amorphous oxide with a metal composition of In:Ga:Zn = 1:2:1, O atom (of a hydroxyl; neighbours Ga at 1.95 Å (which has 5 O), Zn at 1.97 Å (4 O); H at 0.990 Å; 0.99 Å from the defect) at interstitial H (charge +1; as a hydroxyl; nearest metals Zn at 2.2 Å, Zn at 2.6 Å, Ga at 2.7 Å, Ga at 2.8 Å and In at 2.9 Å), broadening = 1 eV, energy calibrated to expt. ZnO peak
functional: r²SCAN with a full core hole
remark: not checked against measurements; a learned potential made the glass
oxygen K-edge photoabsorption cross section at peak 1 of 2: 1.10 Mb
O K-edge absorption cross section at the 2nd of 2 peaks: 1.24 Mb